Calculations on the initial uptake of bis(cyclopentadienyl)dihydridomolybdenum after the inhibitor acetylacetone (enol) (100 Pa; a full layer wherever it stays) on bare Mo(110) versus amorphous SiO2 with 4.1 OH per nm² (precursor at 10 Pa) with transition-state theory on optB88-vdW//r2SCAN+rVV10 (no better than guessing on published processes) (remark: r2SCAN+rVV10 missed its lab check on sticking probabilities; first steps on ideal surfaces, not a film's selectivity; one patch of a glass that a learned potential made; the limits are for a further step that takes 1 s or no time; the slab has a lower form; this approach missed its lab check on selectivity; uptake on Mo(110) may be too high; uptake on SiO2 may be too high) yield a lower limit of log10 of the uptake rate on Mo(110) over that on SiO2 (150 °C) of -40.4, a lower limit of log10 of the uptake rate on Mo(110) over that on SiO2 (250 °C) of -32.5, a upper limit of log10 of the uptake rate on Mo(110) over that on SiO2 (150 °C) of -37.5 and a upper limit of log10 of the uptake rate on Mo(110) over that on SiO2 (250 °C) of -30.5.